Simulation summary

AlB5N6 (space group P3m1), at 5 GPa by HSE06+BSE → Eb^exc of the direct-exciton ground state 0.803 eV, E_opt (first bright exciton) 5.473 eV, n(589 nm) with excitonic effects 2.203
Sn2Co2LaB (space group P4/mmm) by HSE06 → density of states within about 0.2 eV of the Fermi energy 0.297 states/eV per atom, spin polarisation near the Fermi level 50.10 %, largest atomic spin magnetic moment 1.295 Bohr magnetons
Ag8Cu (space group I4/mmm) by r2SCAN+rVV10 → formation energy from the elements 0.0 eV atom⁻¹
boron phosphide (space group P6_3/mmc) by rSCAN (remark: doubtful: it includes the strain energy of another functional's geometry) → ΔE relative to the ZB phase 1332 meV/atom